First-principles data

monoclinic HfO<sub>2</sub>, Al–Ta complex (AlHf–TaHf), charge +1, spin 1/2, about C1 symmetry, nucleus: O with 3 Hf at 2.03 to 2.16 Å, 2.94 Å from the atom with the most spin by DD-PBE0 on HSE06 geometries (remark: a lower, rearranged state exists) => isotropic part of the ¹⁷O hyperfine tensor -3.36 MHz, anisotropic ¹⁷O hyperfine coupling constant b (A∥ = a + 2b) -4.21 MHz, ¹⁷O quadrupole coupling constant -0.96 MHz, integrated spin magnetization in the atom's Voronoi volume 0.023 electrons
HfSiO4 (space group I41/amd), B on Si's site next to Si on Hf's site, charge -2, spin 1/2, about Cs symmetry, nucleus: O with 1 Si at 1.61 Å and 1 Hf at 2.10 Å, 2.37 Å from the atom with the most spin, mean of 2 alike by DD-PBE0 on HSE06 geometries => isotropic part of the ¹⁷O hyperfine tensor -83.3 MHz, anisotropic ¹⁷O hyperfine coupling constant b (A∥ = a + 2b) -6.08 MHz, ¹⁷O quadrupole coupling constant -3.38 MHz, integrated spin magnetization in the atom's Voronoi volume 0.055 electrons